Simulation summary

ZrVO3 (space group R3c), double counting: following, bands: pbesol, kelvin: 600 | PBEsol+DMFT at 600 K | magnetic-ion PDOS normalized to the total DOS at the poorer DMFT gap edge (0 when the gap is absent or determined by a wide band) 32 %
SnV2O6 (space group P-31m, #162), double counting: fixed, bands: pbesol, kelvin: 600 | PBEsol+DMFT at 600 K with a fixed double counting | magnetic-ion PDOS normalized to the total DOS at the poorer DMFT gap edge (0 when the gap is absent or determined by a wide band) 0.00 %